With RPBE on r2SCAN geometries, we obtain for lithium incorporated on the tungsten sublattice in WSi2 [I4/mmm, #139] (remark: not checked against measurements; may not be converged with the cell's size) a solution energy of Li relative to bulk Li and bulk W of 2.00 eV.
With transition-state theory on optB88-vdW//r2SCAN+rVV10, we obtain for the reaction [C2F3O2]* + Mo(CO)6 → [C2F3O2]Mo(CO)5* + CO at a full inhibitor layer of CF3COOH (bound by CF3COOH + NH2* → C2O2F3* + NH3; 3.4 per nm²) on NH2/NH-terminated amorphous Si3N4 (4.3 NH2/nm², 4.3 NH/nm²) (1.16 nm² cell, gas at 10 Pa) (remark: not checked against measurements; its edge-sharing tetrahedra may be unusually reactive; one patch of a glass that a learned potential made; the slab has a lower form; with estimated vibrations) an Arrhenius activation energy for reaction from the adsorbed state (250 °C) of 1.39 eV, a lg(k/s⁻¹) for the reaction starting from the adsorbed state, 250 °C of -0.8, a log10(k_−1/s⁻¹) for the reverse step at 250 °C of 10.6 and a base-10 logarithm of the reactive sticking coefficient, 250 °C of -10.7.
Calculations on the silyl-transfer reaction TaCl5 + Si2Cl6 → Ta(SiCl3)Cl4 + SiCl4 in the gas phase with transition-state theory with Eckart tunneling on ωB97M-V//ωB97X-D3(BJ) (remark: not checked against measurements; a far lower saddle may exist) yield a common logarithm of the high-pressure limiting rate coefficient in cm³ molecule⁻¹ s⁻¹ at 100 °C of -40.2, a common logarithm of the high-pressure limiting rate coefficient in cm³ molecule⁻¹ s⁻¹ at 200 °C of -35.0, a common logarithm of the high-pressure limiting rate coefficient in cm³ molecule⁻¹ s⁻¹ at 300 °C of -31.6 and a common logarithm of the high-pressure limiting rate coefficient in cm³ molecule⁻¹ s⁻¹ at 400 °C of -29.2.
Calculations on electron-impact cracking of SnOBr gas to SnBr⁺ + O + 2e⁻ with PBE0-D3(BJ)//ωB97X-D3(BJ) (remark: not checked against measurements) yield a thermodynamic threshold (T = 0 K) of 10.45 eV.
Calculations on *CH3CH2CH2CH → *CH3CH2CH2C + *H on the Co/Si-terminated CoSi(100) facet with rev-vdW-DF2 (remark: not checked against measurements) yield a ΔrE for separately adsorbed species of 0.20 eV.
Calculations on hydrogen interstitial in melt-quenched amorphous InGaZnO4 (270 K/ps) (mean over samples, Fermi level at the conduction band minimum, against ½H2) with HSE06 (remark: a learned potential made the glass; not checked against measurements) yield a lowest defect formation energy over all sites, charge state +1 of -1.12 eV and an energy of formation at the most favourable site (charge -1, only the hydride included at -1) of 0.55 eV.
With rev-vdW-DF2//r2SCAN+rVV10, we obtain for initially bare NiAl(110), after adsorbing 1.1 I per nm² (0.92 nm² cell) (remark: r2SCAN+rVV10 missed its lab check on level shifts) a WF of 4.65 eV and a shift in work function (ΔΦ) caused by the surface modification of -0.23 eV.
With harmonic transition-state theory on rev-vdW-DF2, we obtain for H abstraction from NH3* to give NH2* and H* on Mo(110) bearing 1.1 PhEt per nm² (1.75 nm² cell, PhEt: ethylbenzene) (remark: this method missed its lab check on clean surfaces' barriers; any barrier to entering the layer is left out) a base-10 logarithm of the reaction probability per incident gas molecule at 300 °C, if not blocked by the layer of -0.3.
Calculations on a 2Ga+1Al-backed N dangling-bond trap near Si3N4 on polar-face Al0.25Ga0.75N (0.8 Å into the Al0.25Ga0.75N from interface 2, the N face, (000-1), of Al0.25Ga0.75N against Si3N4, total charge 0, reaction: N• + H2 → N-H + H) with r²SCAN (remark: one path at one site in one model; the released atom ends up bonded, not free; more than one step, with one saddle converged; only H's modes are counted; not checked against measurements) yield a ΔE_ZPE‡ (forward, H) of -0.046 eV, a ZPE correction to Ea,fwd with D in place of H of -0.033 eV, a zero-point energy correction to the reverse barrier for hydrogen of -0.204 eV, a zero-point correction to the reverse barrier with deuterium of -0.144 eV, a zero-point vibrational energy (ZPVE) correction to the energy of reaction, with H of 0.157 eV and a reaction ZPE change, products minus reactants, with D of 0.111 eV.
Calculations on the reaction O-[C4H12NSi]* + Ru(EtCp)2 → O-Ru(EtCp)* + [C4H12NSi]EtCp (Ru(EtCp)2 = bis(ethylcyclopentadienyl)ruthenium) at a full inhibitor layer of bis(dimethylamino)dimethylsilane (bound by SiMe2(NMe2)2 + H* → SiC4H12N* + C2H7N; 2.1 per nm²) on amorphous SiO2 surface bearing 4.1 OH groups per nm² (1.45 nm² cell, gas at 10 Pa) with transition-state theory on r2SCAN+rVV10 (remark: not checked against measurements; from a constrained structure, not a true saddle; one patch of a glass that a learned potential made; the final products' energy is unknown; the slab has a lower form; with estimated vibrations) yield a log10 of the site-normalized net reaction rate in s⁻¹ at 150 °C, with competing channels neglected of -45.5, a log10 of the site-normalized net reaction rate in s⁻¹ at 250 °C, with competing channels neglected of -37.5 and a log10 of the site-normalized net reaction rate in s⁻¹ at 350 °C, with competing channels neglected of -32.0.
With transition-state theory on CCSD(T)//PBE0-D3(BJ), we obtain for the gas-phase reaction AlH3(NMe3) → AlH(NMe3) + H2 (remark: not checked against measurements) a base-10 logarithm of the high-pressure limiting rate constant (in s⁻¹) at 200 °C of -16.0, a base-10 logarithm of the high-pressure limiting rate constant (in s⁻¹) at 300 °C of -10.7 and a base-10 logarithm of the high-pressure limiting rate constant (in s⁻¹) at 400 °C of -7.1.
With optB86b-vdW on r2SCAN geometries, we obtain for interstitial Ni in CoSi2 [Fm-3m] (remark: not checked against measurements; it pushes an atom of Co off its site) an impurity formation energy of Ni with μ_Ni = E_bulk(Ni) of -0.68 eV.